Computed values

Within DD-RSH-CAM with spin-orbit coupling, cubic ZrOSe (P2₁3) is found to have an offset of the lowest direct gap above the band gap calculated with DD-RSH-CAM of 0.71 eV.
Within DD-RSH-CAM with spin-orbit coupling, tetragonal CaGa₂Te₄ (I422) is found to have an offset of the lowest direct gap above the band gap calculated with DD-RSH-CAM of 0.49 eV.
Within DD-RSH-CAM with spin-orbit coupling, margarosanite (Ca₂PbSi₃O₉) is found to have an offset of the lowest direct gap above the band gap calculated with DD-RSH-CAM of 0.01 eV.
delafossite CuScO₂ (R3̄m) was studied in DD-RSH-CAM with spin-orbit coupling, where its offset of the lowest direct gap above the band gap calculated with DD-RSH-CAM equals 0.12 eV.
Tl2WO4 (P-3m1) was studied in DD-RSH-CAM with spin-orbit coupling, where its offset of the lowest direct gap above the band gap calculated with DD-RSH-CAM equals 0.23 eV.
Within DD-RSH-CAM with spin-orbit coupling, tetragonal Sr₂AlO₃F (P4/nmm) is found to have an offset of the lowest direct gap above the band gap calculated with DD-RSH-CAM of 0.81 eV.
Within DD-RSH-CAM with spin-orbit coupling, tetragonal Cu₂MgSiTe₄ (I4̄2m) is found to have an offset of the lowest direct gap above the band gap calculated with DD-RSH-CAM of 0.11 eV.
Within DD-RSH-CAM with spin-orbit coupling, chalcopyrite BeSnAs₂ is found to have an offset of the lowest direct gap above the band gap calculated with DD-RSH-CAM of 0.18 eV.
Within DD-RSH-CAM with spin-orbit coupling, zircon-type HfSiO₄ is found to have an offset of the lowest direct gap above the band gap calculated with DD-RSH-CAM of 0.41 eV.
Within DD-RSH-CAM with spin-orbit coupling, monoclinic Ba₂S₃ (C2/c) is found to have an offset of the lowest direct gap above the band gap calculated with DD-RSH-CAM of 0.21 eV.
monoclinic SrWN₃ (P2₁/c) was studied in DD-RSH-CAM with spin-orbit coupling, where its offset of the lowest direct gap above the band gap calculated with DD-RSH-CAM equals 0.30 eV.
TlAsF6 (R-3) was studied in DD-RSH-CAM with spin-orbit coupling, where its offset of the lowest direct gap above the band gap calculated with DD-RSH-CAM equals 0.17 eV.
Within DD-RSH-CAM, rhombohedral MgNiF₆ (R3̄) is found to have an offset of the lowest direct gap above the band gap calculated with DD-RSH-CAM of 0.22 eV.
Within DD-RSH-CAM with spin-orbit coupling, CdGaAsS (R3m) is found to have an offset of the lowest direct gap above the band gap calculated with DD-RSH-CAM of 0.00 eV.
orthorhombic RbLiO (Pnma) was studied in DD-RSH-CAM with spin-orbit coupling, where its offset of the lowest direct gap above the band gap calculated with DD-RSH-CAM equals 0.04 eV.
Within DD-RSH-CAM with spin-orbit coupling, monoclinic CdZn₂Se₃ (Cc) is found to have an offset of the lowest direct gap above the band gap calculated with DD-RSH-CAM of 0.00 eV.